DFT results

1. Ni₃Sb (Pm3̄m): PBEsol+DMFT long-time d-shell moment in the paramagnet (maximum over sites) 0.096 μB, largest instantaneous d-shell magnetic moment 0.982 μB, ratio of the quasiparticle effective mass to the band mass 1.487
2. BaSr3In4As2P2 (I4mm), 1 + 1 superlattice: PET-MAD-S 1.6 (machine-learned potential) ΔEf -0.86 eV atom⁻¹
3. AlBe₄Co (F4̄3m): DFT-LDA calculated energy band gap 0.50 eV
4. Ge₂LaPdSi (I4mm): MS-PBEl calculated energy band gap 0.00 eV